Calculated properties

interstitial O near the SiO₂/Al₀.₂₅Ga₀.₇₅N interfaces on both polar faces, 0.3 Å into the amorphous SiO2 from interface 2, the N face, (000-1), of Al0.25Ga0.75N against SiO2, bonded to 1 Ga + 1 O + 1 Si at charge +2, bonded to 1 Ga + 1 Si at charge -2 by HSE06 hybrid DFT (remark: one site in one model; its depth differs with its charge) → net magnetic moment (spin only) in charge state -2 0.00 μB, shortest bond length of the O atom, to Si, charge state -2 1.615 Å, atomic charge of O in the intrinsic atomic orbital basis, charge state -2 -0.89 e
GaP, Ga-site Cu (CuGa), charge 0, spin 1, about C3v symmetry, nucleus: P with 1 Cu at 2.27 Å and 3 Ga at 2.34 Å, 2.27 Å from the atom with the most spin by r²SCAN on HSE06 geometries (remark: sensitive to the k-mesh) → Voronoi spin population of the atom 0.042 electrons
TiSi₂ in No. 70, random distribution of Ni on the Ti sublattice, Ti-site fraction 36%, overall site fraction 11.9/100 by r²SCAN on PBEsol geometries → approximate Ti share of the projected DOS at the Fermi level 51 %, approximate Si share of the projected DOS at the Fermi level 23 %, approximate Ni share of the projected DOS at the Fermi level 26 %
isolated slab with 6 metal-atom layers built from bulk ferroelectric Pca21 ZrO₂ in the (010) orientation, c as the polar axis, biaxial strain of -3%, no adsorbates by r²SCAN on r²SCAN+rVV10 geometries (remark: not checked against measurements; it may have no barrier to the lower form; only metastable) → surface energy per unit area (mean of both faces, relative to the equally strained crystal) 1.84 J/m^2, energy above the unstrained bulk P21/c phase 623.7 meV per cation, magnitude of the vacuum-level step across the film 0.03 eV
bare m-HfO₂(1̄11) surface, C atom (bonded to 3 H and C) of intact adsorbed Pt(MeCp)Me3, areal coverage of 0.76 per square nanometer by HSE06 ΔSCF on r²SCAN+rVV10 geometries (remark: not checked against measurements) → core-level C 1s binding-energy shift (relative to C bonded to 3 H and C in gaseous Pt(MeCp)Me3) -0.46 eV
2×1-reconstructed (100) face of silicon with each row consisting of identically oriented NH₂–Si–Si–H dimers, band of the Si-N stretch of NH2 bonded to Si (2 modes per cell) at the reacting site after the step N-H* + SiMe3(NMe2) → N-SiMe3* + HNMe2, 1.2 nm² supercell by r²SCAN+rVV10 (remark: the product may have lower forms) → intensity-weighted band centre (harmonic) 792 cm^-1, vibrational wavenumber in the harmonic approximation with hydrogen exchanged for deuterium 748 cm^-1
amorphous indium gallium oxide with an atomic In:Ga ratio of 1:2, O atom (bonded to 1 In and 2 Ga; 3.75 Å from the defect) at interstitial H (charge -1; as H on metal; nearest metals Ga at 1.7 Å, Ga at 1.9 Å, In at 3.3 Å, Ga at 3.4 Å and Ga at 3.4 Å) by r2SCAN meta-GGA (remark: such values missed their lab check; a learned potential made the glass; usually not the lowest form at this charge) → ¹⁷O quadrupole coupling C_Q (eQV_zz/h) 4.64 MHz, electric-field-gradient (EFG) asymmetry η 0.58
interstitial N in a TiN(001)/a-ZrO₂/TiN(001) stack with an excess of 5.2 O per nm², N = 8.6×10¹³ cm⁻², 0.9 Å from the electrode's outermost plane at interface 1 by LAK (remark: one site in one model) → number of electrons the electrode gains from the defect, from Bader analysis -0.97, nitrogen Bader charge -1.04 e
uncovered (110) face of tantalum, O atom (bonded to 3 Ta of the surface) of reacted CO2 (split into CO (on Ta) and O (on Ta)), areal coverage of 0.81 per square nanometer by RPBE ΔSCF on r²SCAN+rVV10 geometries (remark: not checked against measurements; other products may be lower) → BE(O 1s) + Φ(adsorbate-free surface) − BE(O 1s, O bonded to C in CO₂ gas) -6.16 eV
Rh(acac)(CO)₂* → Rh(CH₃C(O)CHC(CH₂)O)(CO)₂* + H* on Rh(211) with a CH₃ precoverage of 5.6 per nm², 1.78 nm² cell, acac: acetylacetonate by r²SCAN+rVV10//rev-vdW-DF2 (remark: the same calculation in rev-vdW-DF2 missed its lab check on clean surfaces' barriers; the slab's lower magnetic state isn't used) → intrinsic activation energy of the surface step, from the adsorbed reactant 0.44 eV, TS energy vs. gas-phase reactant -2.53 eV
Al in place of Si at the Pnma-NiSi(010)/TaN(0001) coincidence interface, the latter Ta-terminated and WC-type, A = 1.42 nm² per solute, coincidence lattice of 5:19 surface meshes, azimuthal rotation 7.4°, TaN strained by 3.5% and -3% by r2SCAN meta-GGA (remark: this method missed its lab check; an idealized interface, with no sites tried inside the TaN; the host has moments that may be an artifact; the conductor would break within itself first) → change in Griffith work of interfacial separation per solute atom (Rice-Wang, negative if embrittling), solute on the NiSi fracture surface -0.40 eV, change in ideal work of separation per unit area on solute segregation, solute remaining on the NiSi surface -0.05 J/m^2
first transition state in the aqueous cleavage of the Ti-N bond of Ti(OOH)(OH)2-NHTi(OH)3 (a cluster model of titanium nitride in peroxide) by HF with H3O⁺, 3 further explicit waters, etchant at 1 mol/L, its parts already together, a path on which the metal first binds the new group; at this point: Ti-F forms by ωB97M-V/SMD//B3LYP-D4 → WBI of the Ti–N bond to the leaving group 0.63, IAO partial charge of the central Ti 1.50 e, charge of the departing N atom in the intrinsic atomic orbital basis -0.93 e, WBI of the forming Ti–F bond 0.04
(0001)-oriented AlN with three-quarters of a monolayer of fluorine atoms, referenced to the topmost aluminum layer, surface Al atom (bonded to 3 N, and to C of the adsorbate; 1.8 Å below the adsorbate-free surface's top heavy atom) beside intact adsorbed CO, areal coverage of 1.00 per square nanometer by PBEsol ΔSCF on r²SCAN+rVV10 geometries (remark: its lab check passed, but had no case like this; the slab has an unscreened polarization field; the slab's own field lowers the top's lines by roughly 0.55 eV against the substrate's; its calibration, in a metal, may not carry over; a bond of the surface opens) → EB(Al 2p3/2) (adsorbate-free surface E_vac = 0, calibrated to one experimental line) 80.30 eV
the reaction Al(CH3CH(CH2)CH3)2Cl* → Al(CH3CH(CH2)CH3)Cl* + CH3CH(CH2)CH3* on Al/Cu-terminated η2-CuAl(001) (axes b < c < a) by r²SCAN+rVV10//rev-vdW-DF2 (remark: the same calculation in rev-vdW-DF2 missed its lab check; no saddle was found on the path) → Ea along the proposed path (from the adsorbed reactant) 0.16 eV, barrier along the proposed path, relative to the gas-phase reactant -1.91 eV
reactant complex (RC) for the ligand-exchange reaction MoHCl₄ + BH₃ → MoH₂Cl₃ + BH₂Cl in the gas phase, S = 1/2 by PW6B95-D3(BJ)//ωB97X-D3(BJ) (ωB97X-V for some structures) (remark: not checked against measurements) → enthalpy relative to the separated reactants at 298 K -84.4 kJ mol⁻¹
sapphire (Al₂O₃), Al-site Zn next to Al-site La (ZnAl–LaAl), charge 0, spin 1/2, about C1 symmetry, nucleus: Al with 6 O at 1.85 to 1.96 Å, 1.9 Å from the atom with the most spin by DD-PBE0 on HSE06 geometries → ²⁷Al CQ 3.54 MHz, Voronoi spin population of the atom 0.001 electrons